| crystal | theory | remark | standard deviation over sites of the Fermi level, counted upwards from the conduction band minimum, at which the ion takes two electrons and parts into a neutral O vacancy and a distant ion (charge +1) [eV] |
|---|---|---|---|
| chlorine substituting for oxygen in amorphous indium zinc oxide with In:Zn = 1:5 | HSE06 hybrid DFT | a learned potential made the glass; not checked against measurements; the sites that gave a value needn't be typical; some of the neutral vacancies are shallow in r2SCAN, and may ionise in a larger cell | 0.27 |